Simulation summary

We ran r²SCAN with semicore states on an O atom (bonded to 3 Ga at 1.86 to 1.94 Å) in amorphous indium gallium oxide with an atomic In:Ga ratio of 1:2 (defect-free, melt-quenched sample 6) (remark: such values missed their lab check; a learned potential made the glass) and found that its quadrupole coupling C_Q of ¹⁷O is 5.95 MHz. We ran r²SCAN with semicore states on an O atom (bonded to 2 In and 2 Ga at 1.82 to 2.59 Å) in a-InGaZnO (In:Ga:Zn = 2:3:1) (defect-free, melt-quenched sample 8) (remark: such values missed their lab check; a learned potential made the glass) and found that its quadrupole coupling C_Q of ¹⁷O is -4.17 MHz. We ran r²SCAN on an O atom (bonded to 3 In and 1 Ga; 2.49 Å from the defect) at an O vacancy (charge +2; the missing O was bonded to 2 In and 1 Ga; nearest metals Ga at 2.0 Å, In at 2.2 Å, In at 2.6 Å, In at 3.0 Å and Ga at 3.4 Å) in amorphous indium gallium oxide with an atomic In:Ga ratio of 2:1 (remark: such values missed their lab check; a learned potential made the glass) and found that its quadrupole coupling C_Q of ¹⁷O is 2.78 MHz and its field-gradient asymmetry η is 0.72. When an O atom (bonded to 2 In and 1 Zn; 2.69 Å from the defect) at an O vacancy holding two H (charge 0; as two H on metals; the missing O was bonded to 1 In and 2 Zn; nearest metals Zn at 2.0 Å, In at 2.1 Å, Zn at 2.3 Å, In at 3.4 Å and In at 3.4 Å) in amorphous indium zinc oxide with an atomic In:Zn ratio of 2:1 is calculated with LAK on r²SCAN geometries (remark: such values missed their lab check; a learned potential made the glass), the quadrupole coupling C_Q of ¹⁷O is 4.98 MHz. We ran LAK on r²SCAN geometries on an O atom (bonded to 2 In and 2 Zn; 2.48 Å from the defect) at an O vacancy holding two H (charge 0; as two H on metals; the missing O was bonded to 1 In and 3 Zn; nearest metals Zn at 1.8 Å, In at 1.9 Å, Zn at 2.0 Å, Zn at 3.2 Å and Zn at 3.2 Å) in a-InGaZnO4 at a low density of 4.75 g/cm³ (remark: such values missed their lab check; a learned potential made the glass; includes a lasting rearrangement of the glass) and found that its quadrupole coupling C_Q of ¹⁷O is -2.16 MHz. We ran r²SCAN on an O atom (bonded to 3 Zn; 3.43 Å from the defect) at an O vacancy (charge 0; the missing O was bonded to 1 Ga and 3 Zn; nearest metals Zn at 1.5 Å, Ga at 1.7 Å, Zn at 2.2 Å, Zn at 2.2 Å and Zn at 3.3 Å) in amorphous gallium zinc oxide with an atomic Ga:Zn ratio of 1:2 (remark: such values missed their lab check; a learned potential made the glass) and found that its quadrupole coupling C_Q of ¹⁷O is 5.25 MHz and its field-gradient asymmetry η is 0.79. When an O atom (bonded to 2 In and 2 Zn; 3.34 Å from the defect) at interstitial H (charge +1; as a hydroxyl; nearest metals Zn at 2.4 Å, In at 2.7 Å, In at 2.7 Å, In at 2.8 Å and Zn at 2.9 Å) in a-InGaZnO (In:Ga:Zn = 2:1:2) is calculated with HSE06 on r²SCAN geometries (remark: such values missed their lab check; a learned potential made the glass), the quadrupole coupling C_Q of ¹⁷O is 2.38 MHz. We ran r²SCAN with semicore states on an O atom (bonded to 3 Ga and 1 Zn at 1.85 to 2.40 Å) in amorphous gallium zinc oxide with an atomic Ga:Zn ratio of 2:1 (defect-free, melt-quenched sample 3) (remark: such values missed their lab check; a learned potential made the glass) and found that its quadrupole coupling C_Q of ¹⁷O is 3.63 MHz. When an O atom (bonded to 2 In and 2 Zn; 3.32 Å from the defect) at an O vacancy (charge +2; the missing O was bonded to 1 In and 3 Zn; nearest metals Zn at 2.3 Å, In at 2.4 Å, Zn at 2.8 Å, Zn at 2.9 Å and Zn at 3.0 Å) in amorphous indium zinc oxide with an atomic In:Zn ratio of 1:2 is calculated with r²SCAN (remark: such values missed their lab check; a learned potential made the glass), the quadrupole coupling C_Q of ¹⁷O is 1.55 MHz and the field-gradient asymmetry η is 0.29. When an O atom (bonded to 4 Zn; 3.59 Å from the defect) at interstitial H (charge -1; as a hydroxyl; nearest metals Zn at 2.5 Å, Zn at 2.6 Å, Zn at 2.7 Å, Zn at 2.7 Å and In at 2.9 Å) in amorphous indium zinc oxide with an atomic In:Zn ratio of 1:3 is calculated with LAK on r²SCAN geometries (remark: such values missed their lab check; a learned potential made the glass; it may ionize in a larger cell; metals trap two of the electrons, and in HSE06 such forms are almost never as stable as charge +1; includes a lasting rearrangement of the glass), the quadrupole coupling C_Q of ¹⁷O is 2.68 MHz. We ran r²SCAN on an O atom (bonded to 2 In and 2 Ga; to 1 In and 2 Ga without the defect; 3.77 Å from the defect) at an O vacancy holding two H (charge 0; as two H on metals; the missing O was bonded to 2 In and 2 Zn; nearest metals In at 2.1 Å, Zn at 2.3 Å, In at 2.4 Å, Zn at 2.6 Å and Zn at 3.7 Å) in a-InGaZnO (In:Ga:Zn = 5:1:3) (remark: such values missed their lab check; a learned potential made the glass) and found that its quadrupole coupling C_Q of ¹⁷O is 4.14 MHz and its field-gradient asymmetry η is 0.85. When an O atom (bonded to 2 In, 1 Ga and 1 Zn; 3.18 Å from the defect) at an O vacancy holding one H (charge -1; as H on metal; the missing O was bonded to 1 Ga and 2 Zn; nearest metals Zn at 1.6 Å, Ga at 1.6 Å, Zn at 2.6 Å, Zn at 2.7 Å and Zn at 3.4 Å) in a-InGaZnO (In:Ga:Zn = 2:1:1) is calculated with LAK on r²SCAN geometries (remark: such values missed their lab check; a learned potential made the glass; it may ionize in a larger cell; metals trap two of the electrons, and in HSE06 such forms are almost never as stable as charge +1), the quadrupole coupling C_Q of ¹⁷O is 2.52 MHz.